DFT results

We ran r²SCAN on Zr2N2Te (space group #63) and found that its ρ is 6.698 g/cm³, its mean nearest-neighbour (NN) spacing is 2.348 Å and its average distance between Te and its 12 nearest neighbours is 3.249 Å.
When ZrNbSb (space group Fmmm) is calculated with PET-OMat-S (machine-learned potential), the compression modulus is 122 GPa.
When a titanium substitutional on tantalum (Ti_Ta) in IrTa3 (space group #223) (substituted fraction x = 1/24) is calculated with PBEsol+DMFT, the largest long-lived d-shell local moment in the paramagnetic state is 0.088 μ_B and the largest instantaneous d-shell magnetic moment is 1.584 μ_B.
We ran GGA-PBEsol on the (010) surface of Cu2HfS3 (space group P21/m) (9.1 Å film) and found that its surface energy σ is 0.7 J/m².
When the Na2KCsTe2(10-10) surface (space group #164) (t_film = 13.9 Å) is calculated with HSE, the mean nearest-neighbour (NN) spacing is 3.226 Å, the geometric slab thickness excluding atomic radii is 12.40 Å and the minimum atomic pair distance r_min is 2.913 Å.
We ran GGA-PBEsol on hedyphane (Pb3Ca2As3O12Cl) and found that its Hill shear modulus is 29.18 GPa, its aggregate Young's modulus Y (VRH) is 76.08 GPa, its elastic modulus C11 is 94.72 GPa, its elastic modulus C12 is 34.44 GPa, its elastic modulus C13 is 52.21 GPa and its elastic modulus C33 is 128.5 GPa.
We ran r²SCAN+rVV10 on Ge substituting for B (site 2 of 2) in FeB4O7 (space group Cmcm) (1 in 16) and found that its net spin magnetization integrated over the cell is 15 μ_B and its maximum spin magnetic moment on a single atom is 3.367 μ_B.
We ran r²SCAN on the Au3Sb2(010) surface (space group #72) (t_film = 17.0 Å) and found that its WF is 4.6 eV.
We ran PET-OMat-S (machine-learned potential) on an arsenic substitutional on sulfur (As_S) (next to 4 Zn) in Zn4Mg3S2Se5 (space group #160) (substituted fraction x = 1/6) and found that its substitution energy is 1.8 eV.
When CuNi3Hf4 (space group #6) is calculated with r²SCAN+rVV10, the density of states N(E) averaged over approximately E_F ± 0.4 eV is 0.630 states/eV per atom.
When In4IrBa (space group #51) is calculated with PET-OMat-S (machine-learned potential), the formation energy from the elements is -0.4 eV per atom.
When Ca4Ag2CN (space group Amm2) is calculated with r²SCAN+rVV10 (remark: doubtful: it includes the strain energy of another functional's geometry), the formation energy from the elements is -0.3 eV per atom.
When a neutral gallium-on-aluminum antisite (Ga_Al) (next to 4 Al and 8 Cu) in Al4GaCu7 (space group #2) (24-atom supercell) is calculated with r²SCAN+D3(BJ)-ATM, the density of states N(E) averaged over approximately E_F ± 0.4 eV is 0.212 states/eV per atom.
We ran r²SCAN on HfFeNiSi2 (space group I-4m2) and found that its volume per atom is 13 Å^3/atom.
We ran r²SCAN+rVV10 on Pd26Nb9Ge (space group #139) and found that its density of states N(E) averaged over approximately E_F ± 0.4 eV is 0.466 states/eV per atom.
When Pd5YMgP2 (space group #123) is calculated with mBEEF, the volume per atom is 16 Å^3/atom.
We ran vdW-DF3-opt1 on the ZnAuPd2(110) surface (space group #225) (t_film = 11.0 Å) and found that its density of states N(E) averaged over approximately E_F ± 0.2 eV is 0.268 states/eV per atom.
When the HgCd3SeTe3(010) surface (space group #8) (t_film = 11.3 Å) is calculated with r²SCAN+rVV10, the surface energy σ is 0.3 J/m².
When Ru substituting for Fe in ScFe4P2 (space group P42/mnm) (1 in 16) is calculated with PBEsol+DMFT, the largest long-lived d-shell local moment in the paramagnetic state is 1.345 μ_B and the largest instantaneous d-shell magnetic moment is 2.127 μ_B.
We ran SCAN+rVV10 on Cs4BiSbO5 (space group Cm) (remark: doubtful) and found that its CBM effective mass is 1.34 mₑ.
We ran PBEsol+D3 on a neutral hydrogen interstitial (H_i) in barium bromide (space group #157) (27-atom host supercell, Br-rich regime) (remark: doubtful: it includes the strain energy of another functional's geometry) and found that its formation enthalpy is 1.9 eV.
We ran rVV10 on a 2D form of TeSe2 (space group #166) (2 monolayers) (remark: doubtful: the gap is so narrow that the bands may be inverted) and found that its CBM effective mass is 0.09 mₑ.
We ran rVV10 on LaAt3 (space group #63) and found that its minimum optical phonon frequency ω_min at the Γ point (imaginary modes negative) is 33.91 cm^-1.
When the Rh2BaSb(10-10) surface (space group #166) (t_film = 6.5 Å) is calculated with r²SCAN+rVV10, the surface energy σ is 1.4 J/m².